Q: What does PBEsol give for MgCdHgTe3 (space group Imm2) (remark: doubtful)?
A: The mean electronic relative permittivity is 9.318 and the long-wavelength refractive index (mean over directions) is 3.053.

Task: estimate the AK13 result for CdMg3SeTe3 (space group P3m1, #156).
Answer: mean electronic relative permittivity 4.619 and long-wavelength refractive index (mean over directions) 2.149

Q: What does PBEsol give for KCu3O2 (space group P2, #3) (remark: doubtful)?
A: The mean electronic relative permittivity is 5.906 and the long-wavelength refractive index (mean over directions) is 2.430.

Task: estimate the PBEsol result for Na2SnO3 (space group C2/c).
Answer: mean electronic relative permittivity 3.134 and long-wavelength refractive index (mean over directions) 1.770

Task: estimate the PBEsol result for NaLi2VS2Se2 (space group Cmm2).
Answer: mean electronic relative permittivity 3.148 and long-wavelength refractive index (mean over directions) 1.774

Q: What does r2SCAN+D4 give for chalcopyrite cadmium silicon diphosphide (+3.6% axial strain along [110] at fixed cross-section)?
A: The mean electronic relative permittivity is 9.739 and the long-wavelength refractive index (mean over directions) is 3.121.
As measured, unstrained CdSiP2 (I-42d) has a refractive index of 3.379 (at 632.8 nm, along c, 300 K).

Task: estimate the r2SCAN result for CsVOBrCl3 (space group P1, #1) (+2% isotropic strain within the (100) plane) (remark: doubtful).
Answer: mean electronic relative permittivity 3.192 and long-wavelength refractive index (mean over directions) 1.787

Q: What does r2SCAN give for Fr3TeS (space group P-6, #174)?
A: The mean electronic relative permittivity is 3.889 and the long-wavelength refractive index (mean over directions) is 1.972.

Task: estimate the r2SCAN+D4 result for Ca2BrCl7 (space group P1, #1).
Answer: mean electronic relative permittivity 3.640 and long-wavelength refractive index (mean over directions) 1.908

Task: estimate the LDA result for GaAsO4 (gallium orthoarsenate) (space group I4_1/amd, #141).
Answer: mean electronic relative permittivity 4.340, long-wavelength refractive index (mean over directions) 2.083 and birefringence (extraordinary less ordinary index) 0.154

Task: estimate the r2SCAN+D3(BJ) result for Na2CdSnS4 (space group I-4) (+2.25% shear strain between [110] and [001]).
Answer: mean electronic relative permittivity 4.152 and long-wavelength refractive index (mean over directions) 2.038

Task: estimate the HLE16 result for Rb2KTlBr4 (space group P2/m, #10).
Answer: mean electronic relative permittivity 2.323 and long-wavelength refractive index (mean over directions) 1.524

Q: What does PBEsol give for Tl2In2Br5Cl (space group P1, #1)?
A: The mean electronic relative permittivity is 5.294 and the long-wavelength refractive index (mean over directions) is 2.301.

Task: estimate the PBEsol result for RbNaAsH (space group P3m1, #156) (remark: doubtful).
Answer: mean electronic relative permittivity 5.502 and long-wavelength refractive index (mean over directions) 2.346

Task: estimate the PBEsol result for Ba2Bi2O2Se3 (space group C2/m).
Answer: mean electronic relative permittivity 9.371 and long-wavelength refractive index (mean over directions) 3.061

Q: What does r2SCAN give for Hf3SiO8 (space group I-42m)?
A: The mean electronic relative permittivity is 4.353, the long-wavelength refractive index (mean over directions) is 2.086 and the birefringence (extraordinary less ordinary index) is -0.061.

Task: estimate the PBEsol result for Cs2AgCl7 (space group I4/mmm, #139) (remark: doubtful).
Answer: mean electronic relative permittivity 5.897 and long-wavelength refractive index (mean over directions) 2.429

Q: What does PBEsol give for Tl3CO3F (space group P6_3/m, #176)?
A: The mean electronic relative permittivity is 4.638 and the long-wavelength refractive index (mean over directions) is 2.154.

Task: estimate the r2SCAN result for Mg2Cd4SeS3Te2 (space group P1, #1).
Answer: mean electronic relative permittivity 5.541 and long-wavelength refractive index (mean over directions) 2.354

Q: What does PBEsol give for VNO (space group P2_1/c, #14) (remark: doubtful)?
A: The mean electronic relative permittivity is 19.72 and the long-wavelength refractive index (mean over directions) is 4.441.

Task: estimate the r2SCAN result for Ca3Ga3Si2NbO14 (space group P321, #150).
Answer: mean electronic relative permittivity 3.357, long-wavelength refractive index (mean over directions) 1.832 and birefringence (extraordinary less ordinary index) 0.086

Q: What does PBEsol give for rock-salt magnesium selenide?
A: The mean electronic relative permittivity is 6.686, the long-wavelength refractive index (mean over directions) is 2.586 and the birefringence (extraordinary less ordinary index) is 0.000.
In the lab, it shows an electronic permittivity of 5.9 (rock salt) and a refractive index of 2.44 (rock salt, at 589 nm).

Q: What does PBEsol give for MgZn4Se5 (space group I-4m2, #119) (constrained to the MgZn4S5 lattice)?
A: The mean electronic relative permittivity is 6.657, the long-wavelength refractive index (mean over directions) is 2.580 and the birefringence (extraordinary less ordinary index) is -0.027.

Q: What does r2SCAN give for Tl2BaSn2Te4 (space group C2/m, #12) (+3% axial strain along [010] at fixed cross-section) (remark: doubtful)?
A: The mean electronic relative permittivity is 11.71 and the long-wavelength refractive index (mean over directions) is 3.422.

Task: estimate the r2SCAN result for SnO2 (space group Pbca).
Answer: mean electronic relative permittivity 4.818 and long-wavelength refractive index (mean over directions) 2.195
When SnO2 (rutile, P42/mnm) is measured, the electronic permittivity is 3.92 (low temperature). When SnO2 (tetragonal, P42/mnm) is measured, the refractive index is 1.996 (at 589 nm).

Task: estimate the r2SCAN result for MgCdSeS (space group Pmm2, #25).
Answer: mean electronic relative permittivity 6.780 and long-wavelength refractive index (mean over directions) 2.604

Task: estimate the PBEsol result for KTlAgTaSe4 (space group I222, #23) (constrained to the KTlInTaSe4 lattice) (remark: doubtful).
Answer: mean electronic relative permittivity 7.390 and long-wavelength refractive index (mean over directions) 2.719

Q: What does GAM give for NaHgSbSe4 (space group I-4, #82) (remark: doubtful)?
A: The mean electronic relative permittivity is 5.988 and the long-wavelength refractive index (mean over directions) is 2.447.

Task: estimate the r2SCAN result for CaSnO3 (space group Imma).
Answer: mean electronic relative permittivity 3.903 and long-wavelength refractive index (mean over directions) 1.976

Task: estimate the PBEsol result for MgCd4S2Se3 (space group Imm2, #44) (+3% biaxial strain parallel to (001), zero out-of-plane strain) (remark: doubtful).
Answer: mean electronic relative permittivity 6.766 and long-wavelength refractive index (mean over directions) 2.601

Q: What does r2SCAN give for SrCaAl2Si2O8F2 (space group C2, #5)?
A: The mean electronic relative permittivity is 2.787 and the long-wavelength refractive index (mean over directions) is 1.669.

Q: What does r2SCAN give for CsKAuSb (space group P2_1/m, #11) (remark: doubtful)?
A: The mean electronic relative permittivity is 6.608 and the long-wavelength refractive index (mean over directions) is 2.571.